The point defect Pb_In (next to 4 P) in In₂Ga₂P₃As (Cm, #8) (sublattice concentration 1/8) was studied in SevenNet-l3i5 (machine-learned potential), where its substitution energy equals 0.96 eV.

Within r²SCAN, the (001) surface of FeAlGe (P4/nmm) (16.4 Å film) is found to have an E_vac − E_F of 4.00 eV.

Within MACE-MPA-0+D3(BJ) (machine-learned potential), the neutral point defect P_Al (site 2 of 3) in In₄Al₃P₇ (R3m, #160) (pure-element reservoirs, 42-atom supercell) is found to have a defect formation energy of 2.48 eV.

Within r²SCAN, Sn₂BiSbSe₄S (Cm, #8) (remark: doubtful: the cell and its end members may not have kept one structure) is found to have a mixing enthalpy with respect to Cm Sn₂BiSbSe₅ and Cm Sn₂BiSbS₅ of 10.40 meV/atom.

Hf₃VCo₄Si₄ (Pm, #6) was studied in SevenNet-0 (machine-learned potential), where its G_H equals 54.84 GPa, its VRH Young's modulus equals 150.4 GPa, its frequency of the highest optical mode at Γ in the computed cell equals 408.2 1/cm, its mixing enthalpy with respect to Pnma HfCoSi and Pnma VCoSi equals 3.282 meV/atom, its Voigt-Reuss-Hill Poisson ratio ν_VRH equals 0.372 and its aggregate compressional wave velocity V_P equals 5.366 km s⁻¹.

The point defect Fe_Cu in Zr₃NiCu₂Al₃ (P31m, #157) (sublattice concentration 1/6) was studied in r²SCAN, where its lattice parameter along the a axis equals 6.572 Å, its cell length c equals 3.892 Å, its doped-site bond distance d_avg, averaged over the 9 nearest neighbours equals 2.643 Å and its relative change in volume per atom equals -0.523 %.

Within optB88-vdW, Ag₂ZnAlTe₄ (C2, #5) is found to have a density of states within about 0.4 eV of the Fermi energy of 0.522 states/eV per atom.

Within HSE06, Cd substituting for Zn (next to 1 Rh, 9 Ti and 4 Zn) in Ti3RhZn2 (P4mm) (1 in 8) is found to have a density of states within about 0.4 eV of the Fermi energy of 0.451 states/eV per atom.